r2SCAN predicts that BaSnS3 (R-3c) has a lowest optical phonon at the zone centre (negative if imaginary) of 28.74 cm⁻¹.
PET-OMat-S (machine-learned potential) gives HfTa3Nb4 (P4/mmm) a lowest optical phonon at the zone centre (negative if imaginary) of 74.76 cm⁻¹.
MEAM (force field) gives MoPt3 (Pmmn) a lowest optical phonon at the zone centre (negative if imaginary) of 61.02 cm⁻¹.
PET-OMat-S (machine-learned potential) predicts that TiAlC2 (P-6m2) has a lowest optical phonon at the zone centre (negative if imaginary) of 242.4 cm⁻¹.
r2SCAN gives Mg2Zn3Te5 (Imm2) a lowest optical phonon at the zone centre (negative if imaginary) of 40.88 cm⁻¹, a mean lattice thermal conductivity at 300 K of 10.25 W/(m K) and a mean lattice thermal conductivity at 300 K with a single isotope of each element of 10.59 W/(m K).
CHGNet 0.3.0 (machine-learned potential) gives SrCoCu2O4 (P4/mmm) a lowest optical phonon at the zone centre (negative if imaginary) of -362.7 cm⁻¹.
GAM gives Ba2ZnO2ClBr (I4mm) a lowest optical phonon at the zone centre (negative if imaginary) of 56.75 cm⁻¹, a mean electronic relative permittivity of 3.830, a long-wavelength refractive index (mean over directions) of 1.957 and a birefringence (extraordinary less ordinary index) of -0.061.
PBEsol gives ZrAgAl (P-6m2) (+0.75% uniaxial strain along [0001]) a lowest optical phonon at the zone centre (negative if imaginary) of 107.2 cm⁻¹.
MACE-MPA-0+D3(BJ) (machine-learned potential) predicts that CaZn2SO6 (R-3) has a lowest optical phonon at the zone centre (negative if imaginary) of 111.5 cm⁻¹.
r2SCAN gives SrO3 (Aea2) a lowest optical phonon at the zone centre (negative if imaginary) of 63.11 cm⁻¹, a mean electronic relative permittivity of 2.857 and a long-wavelength refractive index (mean over directions) of 1.690.
HSE06 gives CoPd3 (P4/mmm) a lowest optical phonon at the zone centre (negative if imaginary) of 93.55 cm⁻¹.
SevenNet-0 (machine-learned potential) gives Pt3S8 (R-3) (remark: doubtful: it relaxed to a cell whose proportions differ from the given one's by over 8%) a lowest optical phonon at the zone centre (negative if imaginary) of 39.39 cm⁻¹.
PBEsol gives Ge3C (R-3m) (under biaxial strain of +2.4% in the (0001) plane) a lowest optical phonon at the zone centre (negative if imaginary) of 51.55 cm⁻¹.
r2SCAN gives ZnSe (R3m) (+2% biaxial strain in the (0001) plane) a lowest optical phonon at the zone centre (negative if imaginary) of 45.00 cm⁻¹.
r2SCAN gives Hg3S2Se (R3m) a lowest optical phonon at the zone centre (negative if imaginary) of 18.75 cm⁻¹.
PET-OMAD-S (machine-learned potential) gives Ca2Rh3As (R-3m) (+1% biaxial strain in (0001), no Poisson relaxation) a lowest optical phonon at the zone centre (negative if imaginary) of 92.32 cm⁻¹.